According to rev-vdW-DF2//r2SCAN+rVV10, the removal of one surface atom as TiF4(g) on F-substituted SrO-terminated tetragonal SrTiO3(001), initially bare, with 9.9 O per nm² each swapped for 2 F (simulation cell with a 1.21 nm² cross-section parallel to the surface) (remark: not checked against measurements; a rebuilt layer, which a real surface needn't reach; an upper bound) has a removal energy (at the easiest site found, with any ligands taken from the surface) of 4.76 eV. At the RPBE//r2SCAN+rVV10 level, the removal of one surface atom as SiCl4(g) on initially adsorbate-free p(2×2) buckled-dimer Si0.5Ge0.5(100), bearing 9.8 adsorbed Cl atoms per nm² (simulation cell with a 1.23 nm² cross-section parallel to the surface) (remark: not checked against measurements; a rebuilt layer, which a real surface needn't reach; an upper bound; one random arrangement of the alloy) shows a removal energy (at the easiest site found, with any ligands taken from the surface) of -0.33 eV.